Computed values

orthorhombic Pd₂CoMn [Pmmm], ε_[001] = +1%, uniaxial | PBE | lattice constant a 2.771 Å | lattice constant b 3.708 Å | lattice constant c 5.517 Å | density 9.571 g/cm³ | mean distance to the nearest neighbour 2.686 Å | shortest distance from Mn to its first shell of neighbours 2.712 Å
cubic ZnCoCrSi [F-43m], 6 GPa | PBE | lattice constant a 5.734 Å | density 7.201 g/cm³ | mean distance to the nearest neighbour 2.483 Å | mean distance from the Cr site to its 8 nearest neighbours 2.483 Å
monoclinic Sn₃HfO₈ [C2/m], +1.6% biaxial strain parallel to (001) | PBEsol | lattice constant a 9.718 Å | lattice constant b 6.534 Å | lattice constant c 4.686 Å | density 7.396 g/cm³ | mean distance to the nearest neighbour 2.068 Å | shortest distance from Hf to its first shell of neighbours 2.079 Å
CuBiSeCl2 [Cmcm], +1.6% biaxial strain in the (001) plane | r2SCAN+D3(BJ) | lattice constant a 4.166 Å | lattice constant b 12.91 Å | lattice constant c 8.597 Å | density 6.067 g/cm³ | mean distance to the nearest neighbour 2.599 Å | shortest distance from Cl to its first shell of neighbours 2.786 Å
orthorhombic Co₁₀LaGd [Pmmm] | PBE+U | lattice constant a 3.938 Å | lattice constant b 4.985 Å | lattice constant c 8.697 Å
orthorhombic SnWS₄ [Imma], ε_[010] = +1%, uniaxial | r2SCAN | lattice constant a 6.768 Å | lattice constant b 7.685 Å | lattice constant c 10.62 Å | density 5.178 g/cm³ | mean distance to the nearest neighbour 2.435 Å | shortest distance from Sn to its first shell of neighbours 2.620 Å
monoclinic Ti₂Cd₂P₃Cl₃ [C2/m], 1.5 GPa | PBE+D3(BJ) | lattice constant a 16.90 Å | lattice constant b 3.559 Å | lattice constant c 6.566 Å | density 4.403 g/cm³ | mean distance to the nearest neighbour 2.475 Å | shortest distance from P to its first shell of neighbours 2.366 Å
Si5C4Ge [I-4m2], +1% uniaxial strain along [001] | r2SCAN | lattice constant a 3.176 Å | lattice constant c 23.76 Å | density 3.618 g/cm³ | mean distance to the nearest neighbour 1.946 Å | shortest distance from Ge to its first shell of neighbours 2.320 Å | longest distance from Ge to its first shell of neighbours 2.320 Å
Si4CGe3 [Amm2], -1.6% uniaxial strain along [010] | PBEsol | lattice constant a 3.717 Å | lattice constant b 7.353 Å | lattice constant c 10.60 Å | density 3.922 g/cm³ | mean distance to the nearest neighbour 2.158 Å | shortest distance from Si to its first shell of neighbours 1.977 Å
trigonal ordered PtS₀.₂SeTe₀.₈ [P3m1] | PBE+D3(BJ) | lattice constant a 3.876 Å | lattice constant c 24.27 Å | density 10.06 g/cm³ | mean distance to the nearest neighbour 2.579 Å
As, sheet | PBEsol | lattice constant a 3.697 Å | lattice constant b 4.444 Å | mean distance to the nearest neighbour 2.457 Å | height between the outermost atoms 2.398 Å
Ti4Si3Ge [Pmmm], -1% biaxial strain in the (010) plane | PBEsol | lattice constant a 3.592 Å | lattice constant b 4.268 Å | lattice constant c 15.02 Å | density 5.023 g/cm³ | mean distance to the nearest neighbour 2.592 Å | shortest distance from Si to its first shell of neighbours 2.574 Å